HSE06 gives interstitial Cl in amorphous InGaZnO4 (cooled at 3 K/ps) (mean over sites, Fermi level at the conduction band minimum, against ½Cl2) (remark: a learned potential made the glass; not checked against measurements) a charged-state formation energy (q = -1) of -0.51 eV. RPBE//rev-vdW-DF2 predicts that Ru(CH3C(O)CHC(CH2)O)(acac)(CO)2 adsorbed on Ru(10-11) (acac: acetylacetonate) (remark: the same calculation in rev-vdW-DF2 missed its lab check) has a formation energy referenced to solid Ru and gas-phase CH4, H2O and H2 of 15.34 eV. RPBE//rev-vdW-DF2 predicts that C2H5 adsorbed on Mo(111) (remark: the same calculation in rev-vdW-DF2 missed its lab check) has a formation energy ΔE_f with respect to gaseous CH4 and H2 of 1.45 eV. HISS predicts that an N vacancy near the interface of Si3N4 on polar Al0.25Ga0.75N surfaces (a-Si3N4/Al0.25Ga0.75N(000-1) N-face, interface 2, 4.0 Å into the a-Si3N4, site bonded to 3 Si, E_F = E_VBM(Al0.25Ga0.75N), N2 molecule reference) (remark: one site in one model; the defect moves or rebonds away from this site; not checked against measurements) has a ΔH_f (q = -1) of 6.44 eV. RPBE//rev-vdW-DF2 gives Ta(NH2)Br5 on N-terminated ε-TaN(10-11) (remark: the same calculation in rev-vdW-DF2 missed its lab check; some starts fell apart, so it may be short-lived) a formation energy referenced to solid Ta and gas-phase HBr, NH3 and H2 of -5.72 eV. RPBE//rev-vdW-DF2 predicts that SiCH2CHCH2 adsorbed on Ni-terminated δ-Ni2Si(100) (axes b < a < c) (remark: the same calculation in rev-vdW-DF2 missed its lab check) has an E_f [CH4(g)/SiH4(g)/H2(g) reference] of 2.34 eV. optB88-vdW//rev-vdW-DF2 predicts that CH3CH(CH3)NCCHNC(C)CH3 adsorbed on Al/Co-terminated CoAl(110) (remark: the same calculation in rev-vdW-DF2 missed its lab check) has an E_f [CH4(g)/NH3(g)/H2(g) reference] of 7.07 eV. r²SCAN+rVV10//rev-vdW-DF2 gives chain-C6 adsorbed on Al/Sc-terminated Al3Sc(111) (chain-C6: a chain of bare carbon atoms) (remark: the same calculation in rev-vdW-DF2 missed its lab check) a formation energy ΔE_f with respect to gaseous CH4 and H2 of 11.26 eV. RPBE//rev-vdW-DF2 predicts that cyclo[CCH2CH2CHCHCH2CH2CH] adsorbed on Ir(111) precovered with 3.9 O per nm² (slab cell with a surface area of 1.03 nm²) (remark: the same calculation in rev-vdW-DF2 missed its lab check on clean surfaces) has a formation energy ΔE_f with respect to gaseous CH4 and H2 of 9.83 eV and an adsorption energy penalty vs. the clean surface (positive = weaker binding) of 0.46 eV. HISS predicts that interstitial O in amorphous In-Ga-Zn oxide (In:Ga:Zn = 1:1:2) (at a site where it rests at charge 0 as a peroxide ion, with O bonded to Ga at 1.94 Å, Zn at 1.98 Å, Zn at 2.24 Å, and O bonded to Zn at 2.09 Å, Zn at 2.22 Å, Fermi level at the conduction band minimum, against ½O2) (remark: a learned potential made the glass; not checked against measurements, and a related check on crystals missed; a single hole may be bound too weakly; one site in one model) has a charged-state formation energy (q = -1) of -0.15 eV. HSE06 predicts that nitrogen substituting for oxygen in amorphous gallium zinc oxide with Ga:Zn = 1:1 (where the host O had bonds of 1.80 Å to Ga and 1.85 and 1.96 Å to Zn, Fermi level at the bottom of the conduction band, with respect to 1/2 N2 and 1/2 O2) (remark: a learned potential made the glass; not checked against measurements, and a related check on crystals missed; a single hole may be bound too weakly; one site in one model) has a charged-state formation energy (q = 0) of 4.63 eV. optB88-vdW//rev-vdW-DF2 gives CH3CH2CH2C adsorbed on the Co/Si-terminated CoSi(100) surface (remark: the same calculation in rev-vdW-DF2 missed its lab check) a formation energy ΔE_f with respect to gaseous CH4 and H2 of 2.76 eV. HISS gives a single H trapped at an O vacancy in amorphous In–Ga–O with an In:Ga cation ratio of 2:1 (mean over sites, E_F = E_CBM, vs. ½O2 and ½H2) (remark: a learned potential made the glass; not checked against measurements) a charged-state formation energy (q = +1) of 3.48 eV. r²SCAN predicts that one added water molecule (whole or as two hydroxyls) in amorphous In-Ga oxide (In:Ga = 1:1) (at a site beside a void where it rests at charge 0 as two hydroxyls, with O bonded to In at 2.13 Å, In at 2.21 Å, and O bonded to In at 2.13 Å, In at 2.14 Å, Fermi level at the conduction band minimum, against water vapour) (remark: a learned potential made the glass; not checked against measurements, and a related check on crystals missed; without dispersion; one site in one model) has a charged-state formation energy (q = 0) of -1.05 eV. HSE06 gives hydrogen interstitial (H_i) in amorphous Ga-Zn oxide with Ga:Zn = 1:2 (average over sites, Fermi energy at the conduction band bottom, with respect to ½H2) (remark: a learned potential made the glass; not checked against measurements; some of its traps are shallow in r2SCAN, and may ionise in a larger cell) a charged-state formation energy (q = -1) of 0.37 eV. r²SCAN+rVV10//rev-vdW-DF2 predicts that Si-terminated IrSi(011) slab (axes b < a < c) carrying adsorbed Ir(CH2CCH2)(CO)3 (remark: the same calculation in rev-vdW-DF2 missed its lab check) has a formation energy referenced to solid Ir and gas-phase CH4, H2O and H2 of 7.43 eV.